Calculations on SnGeTe2 [Cm] (+2.4% shear strain between [001] and [010]) with DFT (PBEsol) yield a mean distance to the nearest neighbour of 2.918 Å, a shortest distance from Sn to its first shell of neighbours of 3.035 Å and a longest distance from Sn to its first shell of neighbours of 3.260 Å.
With DFT (PBE), we obtain for NiPd4Ti3Si8 [Pm] (-1.5% [100] uniaxial strain, lateral dimensions fixed) a mean distance to the nearest neighbour of 2.421 Å, a shortest distance from Si to its first shell of neighbours of 2.331 Å and a longest distance from Si to its first shell of neighbours of 2.996 Å.
Calculations on rock-salt silver chloride (at the lattice parameters of NaCl) with DFT (PBEsol) yield a mean distance to the nearest neighbour of 2.802 Å and a mean distance from the Ag site to its 6 nearest neighbours of 2.802 Å.
With rev-vdW-DF2, we obtain for Ge2SbGaTe5 [P3m1] (+1.6% biaxial strain in (0001), no Poisson relaxation) a mean distance to the nearest neighbour of 2.950 Å, a shortest distance from Sb to its first shell of neighbours of 3.020 Å and a longest distance from Sb to its first shell of neighbours of 3.206 Å.
With DFT (PBEsol), we obtain for orthorhombic lanthanum dititanate [Cmc21] (-3.6% [010] uniaxial strain, lateral dimensions fixed) a mean distance to the nearest neighbour of 1.961 Å, a shortest distance from O to its first shell of neighbours of 1.776 Å and a longest distance from O to its first shell of neighbours of 1.976 Å.
With DFT (PBEsol), we obtain for Sn2InCuO6 [Pmm2] (+2.4% [001] uniaxial strain, lateral dimensions fixed) a mean distance to the nearest neighbour of 2.009 Å, a shortest distance from Sn to its first shell of neighbours of 1.963 Å and a longest distance from Sn to its first shell of neighbours of 2.107 Å.
Calculations on Pt8GeSi7 [Pm] (+2.4% biaxial strain in (001), no Poisson relaxation) with DFT (PBE) yield a mean distance to the nearest neighbour of 2.449 Å, a shortest distance from Si to its first shell of neighbours of 2.422 Å and a longest distance from Si to its first shell of neighbours of 3.009 Å.
Calculations on InSc2N3 [C2/m] (shear strain of +5.4% between the [010] and [001] directions) with DFT (PBEsol) yield a mean distance to the nearest neighbour of 2.216 Å, a shortest distance from Sc to its first shell of neighbours of 2.198 Å and a longest distance from Sc to its first shell of neighbours of 2.321 Å.
Calculations on SnGeSb4Te8 [Cm] (+2.4% biaxial strain in the (001) plane, other dimensions held) with DFT (PBEsol) yield a mean distance to the nearest neighbour of 2.884 Å, a shortest distance from Sn to its first shell of neighbours of 2.891 Å and a longest distance from Sn to its first shell of neighbours of 3.473 Å.
Calculations on WFeZn2 [P4/mmm] (on the lattice of CrFeZn2) with DFT (PBEsol) yield a mean distance to the nearest neighbour of 2.514 Å and a mean distance from the W site to its 14 nearest neighbours of 2.771 Å.
Calculations on TiZrSiGe [Pmmm] (+3% [001] uniaxial strain, lateral dimensions fixed) with r2SCAN meta-GGA yield a mean distance to the nearest neighbour of 2.685 Å, a shortest distance from Ti to its first shell of neighbours of 2.685 Å and a longest distance from Ti to its first shell of neighbours of 3.097 Å.
With DFT (PBE), we obtain for GaP (gallium phosphide) [F-43m] (at the lattice parameters of InP) a mean distance to the nearest neighbour of 2.578 Å and a mean distance from the Ga site to its 4 nearest neighbours of 2.578 Å.
Calculations on W4S3Se5 [P3m1] (+2% biaxial strain in (0001), no Poisson relaxation) with PBE+D3(BJ) yield a mean distance to the nearest neighbour of 2.496 Å, a shortest distance from Se to its first shell of neighbours of 2.537 Å and a longest distance from Se to its first shell of neighbours of 2.545 Å.
Calculations on a freestanding sheet of TeMoO6 with DFT (PBE) yield a mean distance to the nearest neighbour of 1.832 Å, a height between the outermost atoms of 6.563 Å, a lattice constant a of 3.750 Å, a lattice constant b of 3.840 Å and a mean distance from the Te site to its 5 nearest neighbours of 1.952 Å.
Calculations on CoNi3Si2 [P-3m1] (on the lattice of RuNi3Si2) with DFT (PBE) yield a mean distance to the nearest neighbour of 2.374 Å and a mean distance from the Co site to its 14 nearest neighbours of 2.599 Å.
Calculations on Ru5GeSi4 [R-3m] (shear strain of +3.6% between the [1-100] and [11-20] directions) with r2SCAN meta-GGA yield a mean distance to the nearest neighbour of 2.501 Å, a shortest distance from Ge to its first shell of neighbours of 2.526 Å and a longest distance from Ge to its first shell of neighbours of 2.588 Å.
Calculations on Hf2PbBaO6 [P4/mmm] (+2.25% biaxial strain in (110), no Poisson relaxation) with DFT (PBEsol) yield a mean distance to the nearest neighbour of 2.259 Å, a shortest distance from Pb to its first shell of neighbours of 2.922 Å and a longest distance from Pb to its first shell of neighbours of 2.987 Å.
Calculations on WCrN2 [Pmm2] (shear strain of +1.5% between the [010] and [001] directions) with DFT (PBE) (remark: doubtful) yield a mean distance to the nearest neighbour of 2.108 Å, a shortest distance from N to its first shell of neighbours of 2.088 Å and a longest distance from N to its first shell of neighbours of 2.151 Å.
Calculations on arsenopyrite (iron arsenic sulfide) (-2.25% biaxial strain in (001), no Poisson relaxation) with DFT (PBEsol) yield a mean distance to the nearest neighbour of 2.183 Å, a shortest distance from As to its first shell of neighbours of 2.293 Å and a longest distance from As to its first shell of neighbours of 2.360 Å.
With DFT (PBEsol), we obtain for In6LaLi [P4/mmm] (+3% [110] uniaxial strain, lateral dimensions fixed) (remark: doubtful: the k-mesh, or the interpolation on it, may be too coarse) a mean distance to the nearest neighbour of 3.179 Å and a shortest distance from La to its first shell of neighbours of 3.286 Å.
With DFT (PBE), we obtain for SnGa2Cd3O8 [Cm] (+2% biaxial strain in (100), no Poisson relaxation) a mean distance to the nearest neighbour of 2.070 Å, a shortest distance from Cd to its first shell of neighbours of 2.188 Å and a longest distance from Cd to its first shell of neighbours of 2.744 Å.
With DFT (PBEsol), we obtain for a freestanding sheet of PtSSe a mean distance to the nearest neighbour of 2.428 Å, a height between the outermost atoms of 2.524 Å, a lattice constant a of 3.616 Å and a mean distance from the Pt site to its 6 nearest neighbours of 2.440 Å.
With DFT (PBEsol), we obtain for Sn2PbBaO6 [P4/mmm] (shear strain of +1.2% between the [110] and [001] directions) a mean distance to the nearest neighbour of 2.209 Å, a shortest distance from Pb to its first shell of neighbours of 2.863 Å and a longest distance from Pb to its first shell of neighbours of 2.897 Å.
With DFT (PBEsol), we obtain for PtNiGe2 [Pmn21] (-3% uniaxial strain along [010], other dimensions held) a mean distance to the nearest neighbour of 2.398 Å, a shortest distance from Pt to its first shell of neighbours of 2.385 Å and a longest distance from Pt to its first shell of neighbours of 2.875 Å.
With r2SCAN meta-GGA, we obtain for W2Zr2C3 [R3m] (+1% biaxial strain in (0001), no Poisson relaxation) a mean distance to the nearest neighbour of 2.206 Å, a shortest distance from W to its first shell of neighbours of 2.118 Å and a longest distance from W to its first shell of neighbours of 2.148 Å.
With DFT (PBE), we obtain for HfZrC2 [R-3m] (+3% biaxial strain in the (0001) plane, other dimensions held) a mean distance to the nearest neighbour of 2.383 Å, a shortest distance from Zr to its first shell of neighbours of 2.394 Å and a longest distance from Zr to its first shell of neighbours of 2.398 Å.
Calculations on Zr3O [R32] (-3% [11-20] uniaxial strain, lateral dimensions fixed) with DFT-LDA yield a mean distance to the nearest neighbour of 2.200 Å, a shortest distance from Zr to its first shell of neighbours of 2.189 Å and a longest distance from Zr to its first shell of neighbours of 2.236 Å.
With DFT (PBEsol), we obtain for CaLiN [Pnma] (+2% biaxial strain in (001), no Poisson relaxation) a mean distance to the nearest neighbour of 2.221 Å, a shortest distance from Li to its first shell of neighbours of 2.105 Å and a longest distance from Li to its first shell of neighbours of 2.181 Å.
Calculations on SiO2 (silica) [P6222] (+4.5% [1-100] uniaxial strain, lateral dimensions fixed) with DFT (PBEsol) yield a mean distance to the nearest neighbour of 1.641 Å, a shortest distance from Si to its first shell of neighbours of 1.636 Å and a longest distance from Si to its first shell of neighbours of 1.646 Å.
Calculations on Cr7W6 [R-3m] (+1.5% biaxial strain in (0001), no Poisson relaxation) with DFT (PBE) yield a mean distance to the nearest neighbour of 2.550 Å, a shortest distance from Cr to its first shell of neighbours of 2.429 Å and a longest distance from Cr to its first shell of neighbours of 2.898 Å.
With DFT (PBEsol), we obtain for Pt2NiPdGe2Si2 [Pm] (+2.25% shear strain between [100] and [001]) a mean distance to the nearest neighbour of 2.399 Å, a shortest distance from Ge to its first shell of neighbours of 2.413 Å and a longest distance from Ge to its first shell of neighbours of 2.615 Å.
With DFT (PBE), we obtain for MoW2O9 [Cmmm] (+1.6% biaxial strain in (100), no Poisson relaxation) a mean distance to the nearest neighbour of 1.931 Å, a shortest distance from W to its first shell of neighbours of 1.920 Å and a longest distance from W to its first shell of neighbours of 1.945 Å.